AlPSe₄ (space group No. 23) was studied in HSE06, where its computed band gap Eg equals 2.21 eV.
Within HSE06, Hg₂SbF₇ (space group No. 12) is found to have a computed band gap Eg of 2.73 eV.
Within HSE06, ordered Hg₀.₂₅Zn₀.₇₅Se (space group No. 121) is found to have a computed band gap Eg of 1.62 eV.
KNaLi₁₂S₇ (space group No. 107) was studied in r2SCAN+rVV10, where its computed band gap Eg equals 3.51 eV.
Within HSE06, Sn2TeBr2 (space group P-3m1) is found to have a computed band gap Eg of 1.56 eV.
Within DD-r2SCANH with spin-orbit coupling, NaAlMo₂O₈ (sodium aluminum molybdate) (space group No. 164) is found to have a computed band gap Eg of 6.99 eV. Experimentally, NaAlMo2O8 (monoclinic, C2/c) has an optical gap of 4.5 eV (ceramic, diffuse reflectance).
Li₂BaGeO₄ (space group No. 121) was studied in HSE06, where its computed band gap Eg equals 5.70 eV.
Pb₂(BO₃)I (space group No. 150) was studied in HSE06, where its computed band gap Eg equals 3.88 eV.